With transition-state theory on PBEsol with r2SCAN+rVV10's prefactor, we obtain for a single sodium adatom on the germanium (100)-(2×1) surface with one hydrogen atom bonded to every dimer atom (remark: the same calculation in r2SCAN+rVV10 missed its lab check on barriers; it lies within the top layers, so is no ordinary adatom) a site-to-site jump frequency per path along the second-easiest direction at 25 °C of 4.4e+06 s⁻¹, a site-to-site jump frequency per path along the second-easiest direction at 100 °C of 5.3e+07 s⁻¹, a site-to-site jump frequency per path along the second-easiest direction at 250 °C of 9e+08 s⁻¹ and a site-to-site jump frequency per path along the second-easiest direction at 400 °C of 4.3e+09 s⁻¹.

With transition-state theory on r2SCAN+rVV10, we obtain for Ag/NiAl(110) (single adatom, bare surface) (remark: this method missed its lab check on barriers) a site-to-site jump frequency per path along the second-easiest direction at 25 °C of 4.4e+06 s⁻¹, a site-to-site jump frequency per path along the second-easiest direction at 100 °C of 5.6e+07 s⁻¹, a site-to-site jump frequency per path along the second-easiest direction at 250 °C of 1e+09 s⁻¹ and a site-to-site jump frequency per path along the second-easiest direction at 400 °C of 5.1e+09 s⁻¹.